First-principles data

| crystal | space group | functional | result |
|---|---|---|---|
| Cd2As3I | C2/c | r²SCAN+rVV10 | RMS atomic displacement (Cd, a axis, 298 K) 0.131 Å; rms vibrational amplitude of Cd in the b direction at 298 K 0.132 Å; root-mean-square displacement of cadmium along the c axis at 298 K 0.140 Å; RMS atomic displacement (As, a axis, 298 K) 0.106 Å; rms vibrational amplitude of As in the b direction at 298 K 0.101 Å; root-mean-square displacement of arsenic along the c axis at 298 K 0.099 Å |
| double perovskite RuGdSr2O6 | - | DFT-r2SCAN | RMS atomic displacement (Sr, a axis, 298 K) 0.089 Å; rms vibrational amplitude of Sr in the b direction at 298 K 0.091 Å; root-mean-square displacement of strontium along the c axis at 298 K 0.089 Å; RMS atomic displacement (Gd, a axis, 298 K) 0.065 Å; rms vibrational amplitude of Gd in the b direction at 298 K 0.065 Å; root-mean-square displacement of gadolinium along the c axis at 298 K 0.067 Å |
| Tb2OS2 | P2_1/c, No. 14 | DFT-r2SCAN | RMS atomic displacement (S, a axis, 298 K) 0.085 Å; rms vibrational amplitude of S in the b direction at 298 K 0.083 Å; root-mean-square displacement of sulfur along the c axis at 298 K 0.085 Å |
| GaNi2Se2S | Cc, No. 9 | DFT-r2SCAN | RMS atomic displacement (Ni, a axis, 298 K) 0.102 Å; rms vibrational amplitude of Ni in the b direction at 298 K 0.118 Å; root-mean-square displacement of nickel along the c axis at 298 K 0.106 Å; RMS atomic displacement (Ga, a axis, 298 K) 0.104 Å; rms vibrational amplitude of Ga in the b direction at 298 K 0.098 Å; root-mean-square displacement of gallium along the c axis at 298 K 0.100 Å |
| AuAlSe2 | Ibam | r²SCAN+rVV10 | RMS atomic displacement (Se, a axis, 298 K) 0.113 Å; rms vibrational amplitude of Se in the b direction at 298 K 0.126 Å; root-mean-square displacement of selenium along the c axis at 298 K 0.112 Å |
| CoTeO4 | P2_1/c, No. 14 | r²SCAN+U | RMS atomic displacement (Co, a axis, 298 K) 0.070 Å; rms vibrational amplitude of Co in the b direction at 298 K 0.074 Å; root-mean-square displacement of cobalt along the c axis at 298 K 0.070 Å; RMS atomic displacement (Te, a axis, 298 K) 0.053 Å; rms vibrational amplitude of Te in the b direction at 298 K 0.051 Å; root-mean-square displacement of tellurium along the c axis at 298 K 0.050 Å |
| GaCu2Ba2F12 | P-1, No. 2 | DFT-r2SCAN | RMS atomic displacement (Ga, a axis, 298 K) 0.078 Å; rms vibrational amplitude of Ga in the b direction at 298 K 0.082 Å; root-mean-square displacement of gallium along the c axis at 298 K 0.084 Å; RMS atomic displacement (F, a axis, 298 K) 0.116 Å; rms vibrational amplitude of F in the b direction at 298 K 0.111 Å; root-mean-square displacement of fluorine along the c axis at 298 K 0.110 Å |
| NaKCsSb | P-3m1, No. 164 | r²SCAN+rVV10 | root-mean-square displacement of antimony along the c axis at 298 K 0.152 Å; √⟨u_⊥c²⟩ of Sb at 298 K 0.129 Å |
| Ca5SeS4 | C2/m | DFT-r2SCAN | RMS atomic displacement (Ca, a axis, 298 K) 0.090 Å; rms vibrational amplitude of Ca in the b direction at 298 K 0.089 Å; root-mean-square displacement of calcium along the c axis at 298 K 0.090 Å; RMS atomic displacement (Se, a axis, 298 K) 0.084 Å; rms vibrational amplitude of Se in the b direction at 298 K 0.085 Å; root-mean-square displacement of selenium along the c axis at 298 K 0.084 Å |
| CrCuSrS3 | Cmcm, No. 63 | DFT-r2SCAN | RMS atomic displacement (Sr, a axis, 298 K) 0.082 Å; rms vibrational amplitude of Sr in the b direction at 298 K 0.092 Å; root-mean-square displacement of strontium along the c axis at 298 K 0.120 Å; RMS atomic displacement (Cu, a axis, 298 K) 0.103 Å; rms vibrational amplitude of Cu in the b direction at 298 K 0.103 Å; root-mean-square displacement of copper along the c axis at 298 K 0.101 Å |
| CrMnO3 | P-1, No. 2 | r²SCAN+U | RMS atomic displacement (O, a axis, 298 K) 0.067 Å; rms vibrational amplitude of O in the b direction at 298 K 0.065 Å; root-mean-square displacement of oxygen along the c axis at 298 K 0.067 Å |
| CdCoAsO5H | Pnma, No. 62 | r²SCAN+U | RMS atomic displacement (H, a axis, 298 K) 0.113 Å; rms vibrational amplitude of H in the b direction at 298 K 0.157 Å; root-mean-square displacement of hydrogen along the c axis at 298 K 0.156 Å; RMS atomic displacement (As, a axis, 298 K) 0.077 Å; rms vibrational amplitude of As in the b direction at 298 K 0.078 Å; root-mean-square displacement of arsenic along the c axis at 298 K 0.069 Å |
| beta-TaBiO4 | - | DFT-r2SCAN | RMS atomic displacement (Bi, a axis, 298 K) 0.088 Å; rms vibrational amplitude of Bi in the b direction at 298 K 0.081 Å; root-mean-square displacement of bismuth along the c axis at 298 K 0.087 Å; RMS atomic displacement (Ta, a axis, 298 K) 0.062 Å; rms vibrational amplitude of Ta in the b direction at 298 K 0.065 Å; root-mean-square displacement of tantalum along the c axis at 298 K 0.060 Å |
| InBiCa2O6 | P2_1/c, No. 14 | DFT-r2SCAN | RMS atomic displacement (In, a axis, 298 K) 0.066 Å; rms vibrational amplitude of In in the b direction at 298 K 0.062 Å; root-mean-square displacement of indium along the c axis at 298 K 0.063 Å; RMS atomic displacement (O, a axis, 298 K) 0.091 Å; rms vibrational amplitude of O in the b direction at 298 K 0.090 Å; root-mean-square displacement of oxygen along the c axis at 298 K 0.098 Å |
| wurtz-stannite ZnCu2SiS4 | - | DFT-r2SCAN | RMS atomic displacement (Si, a axis, 298 K) 0.081 Å; rms vibrational amplitude of Si in the b direction at 298 K 0.081 Å; root-mean-square displacement of silicon along the c axis at 298 K 0.078 Å; RMS atomic displacement (S, a axis, 298 K) 0.089 Å; rms vibrational amplitude of S in the b direction at 298 K 0.087 Å; root-mean-square displacement of sulfur along the c axis at 298 K 0.084 Å |
| Bi2SiO5 | C2/c, No. 15 | DFT-r2SCAN | RMS atomic displacement (Bi, a axis, 298 K) 0.099 Å; rms vibrational amplitude of Bi in the b direction at 298 K 0.095 Å; root-mean-square displacement of bismuth along the c axis at 298 K 0.108 Å; RMS atomic displacement (Si, a axis, 298 K) 0.088 Å; rms vibrational amplitude of Si in the b direction at 298 K 0.082 Å; root-mean-square displacement of silicon along the c axis at 298 K 0.104 Å |
| PdCaBa3O6 | R-3c, No. 167 | DFT-r2SCAN | root-mean-square displacement of oxygen along the c axis at 298 K 0.081 Å; √⟨u_⊥c²⟩ of O at 298 K 0.088 Å |
| ZrNI | R-3m | r²SCAN+rVV10 | root-mean-square displacement of zirconium along the c axis at 298 K 0.075 Å; √⟨u_⊥c²⟩ of Zr at 298 K 0.065 Å; root-mean-square displacement of nitrogen along the c axis at 298 K 0.080 Å; √⟨u_⊥c²⟩ of N at 298 K 0.076 Å; root-mean-square displacement of iodine along the c axis at 298 K 0.090 Å; √⟨u_⊥c²⟩ of I at 298 K 0.085 Å |
| V2CoS4 | C2/m, No. 12 | DFT-r2SCAN | RMS atomic displacement (Co, a axis, 298 K) 0.095 Å; rms vibrational amplitude of Co in the b direction at 298 K 0.101 Å; root-mean-square displacement of cobalt along the c axis at 298 K 0.092 Å; RMS atomic displacement (V, a axis, 298 K) 0.077 Å; rms vibrational amplitude of V in the b direction at 298 K 0.071 Å; root-mean-square displacement of vanadium along the c axis at 298 K 0.071 Å |
| CaCoGe2O6 | C2/c | r²SCAN+U | RMS atomic displacement (Ge, a axis, 298 K) 0.064 Å; rms vibrational amplitude of Ge in the b direction at 298 K 0.073 Å; root-mean-square displacement of germanium along the c axis at 298 K 0.068 Å; RMS atomic displacement (O, a axis, 298 K) 0.084 Å; rms vibrational amplitude of O in the b direction at 298 K 0.091 Å; root-mean-square displacement of oxygen along the c axis at 298 K 0.085 Å |
| SrZnCr2O8 | R-3 | DFT-r2SCAN | root-mean-square displacement of oxygen along the c axis at 298 K 0.117 Å; √⟨u_⊥c²⟩ of O at 298 K 0.109 Å |
| MnNiMg6O8 | P4/mmm, No. 123 | r²SCAN+U | root-mean-square displacement of magnesium along the c axis at 298 K 0.065 Å; √⟨u_⊥c²⟩ of Mg at 298 K 0.066 Å; root-mean-square displacement of nickel along the c axis at 298 K 0.060 Å; √⟨u_⊥c²⟩ of Ni at 298 K 0.061 Å; root-mean-square displacement of manganese along the c axis at 298 K 0.066 Å; √⟨u_⊥c²⟩ of Mn at 298 K 0.062 Å |
| ordered Cd0.5Zn0.5GeP2 | I-4, No. 82 | DFT-r2SCAN | root-mean-square displacement of phosphorus along the c axis at 298 K 0.086 Å; √⟨u_⊥c²⟩ of P at 298 K 0.085 Å |
| C40 TaSi2 | P6_422, No. 181 | DFT-r2SCAN | root-mean-square displacement of tantalum along the c axis at 298 K 0.047 Å; √⟨u_⊥c²⟩ of Ta at 298 K 0.048 Å; root-mean-square displacement of silicon along the c axis at 298 K 0.059 Å; √⟨u_⊥c²⟩ of Si at 298 K 0.065 Å |
| Sm(OH)2Cl | Pnma | DFT-r2SCAN | RMS atomic displacement (Sm, a axis, 298 K) 0.099 Å; rms vibrational amplitude of Sm in the b direction at 298 K 0.067 Å; root-mean-square displacement of samarium along the c axis at 298 K 0.081 Å; RMS atomic displacement (O, a axis, 298 K) 0.097 Å; rms vibrational amplitude of O in the b direction at 298 K 0.091 Å; root-mean-square displacement of oxygen along the c axis at 298 K 0.091 Å |
| Li3NaGeO4 | I4_1/a, No. 88 | DFT-r2SCAN | root-mean-square displacement of oxygen along the c axis at 298 K 0.092 Å; √⟨u_⊥c²⟩ of O at 298 K 0.099 Å |
| CuYBaTe3 | Cmcm, No. 63 | r²SCAN+rVV10 | RMS atomic displacement (Cu, a axis, 298 K) 0.148 Å; rms vibrational amplitude of Cu in the b direction at 298 K 0.134 Å; root-mean-square displacement of copper along the c axis at 298 K 0.138 Å; RMS atomic displacement (Te, a axis, 298 K) 0.099 Å; rms vibrational amplitude of Te in the b direction at 298 K 0.105 Å; root-mean-square displacement of tellurium along the c axis at 298 K 0.106 Å |
| Al6Mn | Cmcm, No. 63 | DFT-r2SCAN | RMS atomic displacement (Mn, a axis, 298 K) 0.063 Å; rms vibrational amplitude of Mn in the b direction at 298 K 0.060 Å; root-mean-square displacement of manganese along the c axis at 298 K 0.063 Å; RMS atomic displacement (Al, a axis, 298 K) 0.081 Å; rms vibrational amplitude of Al in the b direction at 298 K 0.098 Å; root-mean-square displacement of aluminum along the c axis at 298 K 0.101 Å |
| ordered Ba0.5Sr0.5CO3 | C2/c, No. 15 | DFT-r2SCAN | RMS atomic displacement (C, a axis, 298 K) 0.097 Å; rms vibrational amplitude of C in the b direction at 298 K 0.098 Å; root-mean-square displacement of carbon along the c axis at 298 K 0.100 Å; RMS atomic displacement (O, a axis, 298 K) 0.134 Å; rms vibrational amplitude of O in the b direction at 298 K 0.116 Å; root-mean-square displacement of oxygen along the c axis at 298 K 0.134 Å |
| NbAl3Sr3Si2O14 | P321, No. 150 | DFT-r2SCAN | root-mean-square displacement of strontium along the c axis at 298 K 0.081 Å; √⟨u_⊥c²⟩ of Sr at 298 K 0.084 Å; root-mean-square displacement of aluminum along the c axis at 298 K 0.068 Å; √⟨u_⊥c²⟩ of Al at 298 K 0.072 Å; root-mean-square displacement of niobium along the c axis at 298 K 0.061 Å; √⟨u_⊥c²⟩ of Nb at 298 K 0.069 Å |
| ordered Ba0.5Ca0.5TiO3 | Amm2, No. 38 | DFT-r2SCAN | RMS atomic displacement (Ti, a axis, 298 K) 0.060 Å; rms vibrational amplitude of Ti in the b direction at 298 K 0.061 Å; root-mean-square displacement of titanium along the c axis at 298 K 0.074 Å; RMS atomic displacement (O, a axis, 298 K) 0.086 Å; rms vibrational amplitude of O in the b direction at 298 K 0.082 Å; root-mean-square displacement of oxygen along the c axis at 298 K 0.093 Å |
| ordered ZnSn0.5Si0.5N2 | Pmn2_1, No. 31 | DFT-r2SCAN | RMS atomic displacement (Zn, a axis, 298 K) 0.073 Å; rms vibrational amplitude of Zn in the b direction at 298 K 0.067 Å; root-mean-square displacement of zinc along the c axis at 298 K 0.071 Å; RMS atomic displacement (Sn, a axis, 298 K) 0.058 Å; rms vibrational amplitude of Sn in the b direction at 298 K 0.060 Å; root-mean-square displacement of tin along the c axis at 298 K 0.060 Å |